Simulation summary

amorphous indium zinc oxide with an atomic In:Zn ratio of 1:1, In atom (bonded to 6 O; 2.98 Å from the defect) at an O vacancy holding two H (charge 0; as two H on metals; the missing O was bonded to 2 In and 1 Zn; nearest metals Zn at 1.9 Å, In at 2.0 Å, In at 2.1 Å, In at 3.1 Å and In at 3.4 Å) | r2SCAN (remark: not checked against measurements; a learned potential made the glass; includes a lasting rearrangement of the glass; with the core hole its sign may differ) | In 1s XPS binding energy shift (initial-state approximation) referenced to the mean of all In sites in the defect-free film: -0.61 eV | initial-state In 1s core-level binding energy shift relative to the same atom in the defect-free structure: 0.03 eV
rutile tin dioxide (space group P4_2/mnm), substitutional N on the O site (N(O)), charge +1, spin 1, about Cs symmetry | PBEsol on HSE06 geometries (remark: such values missed their lab check; this charge is never the stable one; not corrected for spin contamination) | axial ZFS DSS from the spin-spin interaction alone: 30125 MHz | spin-spin ZFS parameter abs(ESS): 753 MHz
a-InGaZnO4 (cooling rate 270 K/ps), Ga atom (bonded to 4 O at 1.78 to 1.87 Å), defect-free, quenched sample 2 | r2SCAN (remark: such values missed their lab check; a learned potential made the glass; the sign means little, as η is near 1) | ⁷¹Ga QCC (C_Q): -17.5 MHz | EFG asymmetry parameter η: 0.91
AlN(0001) with its top Al layer fully capped by OH and H2O in a 3:1 ratio, Cl atom (bonded to Hf; accepting 3 H bonds from O; one of 4 alike) of intact adsorbed HfCl4, coverage 1.00 per nm² | r2SCAN ΔSCF on r2SCAN+rVV10 geometries (remark: its lab check passed, but had no case like this; the slab has an unscreened polarization field; the surface is metastable, as it has a lower form; the slab's own field lowers the top's lines by roughly 0.55 eV against the substrate's; at best metastable, as a reacted form is lower; a bond of the surface opens) | Cl 2p3/2 BE (vs. E_vac of the adsorbate-free surface, one-point calibration to experiment): 202.51 eV
individual tantalum atom on otherwise adsorbate-free W2N(001) with a tetragonal β-Mo2N-type lattice | rev-vdW-DF2 (remark: the same calculation in r2SCAN+rVV10 missed its lab check on metal adatoms; the adatom is metastable, as it's lower once it enters or rearranges the surface; the surface is metastable, as it has a lower form) | E_ads (vs. isolated atom, negative = bound): -6.745 eV
clean Si(001)-2×1, strained by +3.0% in its plane, with its top layer of Bi, reaction 2 Bi (top layer) → Bi2(g) + a dimer vacancy (desorption of a group V dimer) at the two atoms of one dimer (bare Bi and bare Bi), 2.51 nm² cell | rev-vdW-DF2//r2SCAN+rVV10 (remark: not checked against measurements; for the first to leave a perfect terrace; its electronic state is in doubt; no saddle was found) | E_act: 4.26 eV
splitting of the IrH adsorbate into iridium and hydrogen adatoms on the silicon-terminated (011) face of IrSi (unit-cell edges b < a < c) | r2SCAN+rVV10//rev-vdW-DF2 (remark: the same calculation in rev-vdW-DF2 missed its lab check) | energy barrier for the surface reaction from the adsorbed initial state: 0.87 eV
alpha-quartz silica, P–Mg defect pair (P(Si)–Mg(Si)), charge 0, spin 1/2, about C1 symmetry, nucleus: O with 1 Si at 1.56 Å and 1 Mg at 1.83 Å, 3.05 Å from the atom with the most spin | HSE06 (remark: HSE06, which gave the structure, may spread the hole too far) | isotropic hyperfine interaction with the oxygen-17 nucleus: -1.62 MHz | b(¹⁷O) in A∥ = a + 2b: -4.69 MHz | ¹⁷O quadrupolar coupling constant CQ: -2.44 MHz | EFG asymmetry parameter η: 0.37 | integrated spin magnetization in the atom's Voronoi volume: 0.027 electrons | l = 1 component of the spin population in the atom's PAW sphere: 0.024 electrons
H-covered Si(001)-2×1, strained by −3.0% in its plane, reaction GeH4(g) + H* → GeH3* + H2(g) (exchange with a surface group; the two bonds swap partners) at a surface Si atom, 2.22 nm² cell | r2SCAN+rVV10 | d(Ge–Si) at the TS (bond formed): 2.82 angstrom | R(H-H) in the transition-state geometry, new bond: 1.15 angstrom | d(Ge–H) at the TS (bond cleaved): 1.84 angstrom | d(Si–H) at the TS (bond cleaved): 1.69 angstrom | lower bound on the TS imaginary frequency: 1362 cm-1
elementary step O2* → 2O* on Ir(111) in the presence of 1.9 CH2CHCH2* per nm², 1.03 nm² cell | harmonic transition-state theory on r2SCAN+rVV10//rev-vdW-DF2 (remark: the same calculation in rev-vdW-DF2 missed its lab check on clean surfaces' barriers; any barrier to entering the layer is left out) | log10(sr) at 300 °C, with sr the reactive sticking coefficient without blocking by the layer: 0.0
the gas-phase dissociation HfCpH3 → HfH3 + Cp | CCSD(T)//ωB97X-D3(BJ) (remark: not checked against measurements) | ΔE_diss(0 K): 5.02 eV
the gas-phase dissociative ionization e⁻ + Sn(SiH3)2 → Sn(SiH3) + SiH3⁺ + 2 e⁻ | CCSD(T)//ωB97X-D3(BJ) (remark: not checked against measurements) | thermodynamic threshold (T = 0 K): 10.29 eV
oxygen-doped wurtzite Al0.75Sc0.25N (6.25% of the anion sites) with 2.08% compensating cation vacancies, (0001) film at 0% biaxial strain, one quasi-random Al35Sc12N45O3 cell | r2SCAN+rVV10 (remark: not checked against measurements) | longitudinal sound velocity v33^D: 9.36 km/s
Hf-substituted perovskite SrTiO3 (1 Hf on Ti sites per 4 formula units), (110) film at -2% biaxial strain, space group P1, pseudocubic axes a ≤ b, single domain at 0 K and fixed strain | r2SCAN+rVV10 with PBEsol's Born charges and ε∞ (remark: this method missed its lab check; for one orientation of the dopants; the cell is polar, so this may be a frozen ferroelectric's response; omits the quantum motion that keeps real SrTiO3 non-polar) | smallest principal component of the static permittivity tensor: 67.0 | middle eigenvalue of the static dielectric tensor: 95.7 | largest principal static dielectric constant: 253
Σ17 (223)/[1-10] symmetric tilt GB in a bcc Ta bicrystal | RPBE (remark: the same calculation in r2SCAN missed its lab check; may depend on the cell's size) | grain boundary energy: 1.103 J/m^2
amorphous phase of In-Ga-Zn-O with 4:1:1 cation stoichiometry, O atom (bonded to 3 In and 1 Ga; 3.62 Å from the defect) at interstitial H (charge +1; as a hydroxyl; nearest metals In at 2.7 Å, Ga at 2.7 Å, In at 2.7 Å, In at 2.8 Å and In at 2.9 Å) | r2SCAN (remark: such values missed their lab check; a learned potential made the glass) | ¹⁷O QCC (C_Q): -1.89 MHz | EFG asymmetry parameter η: 0.44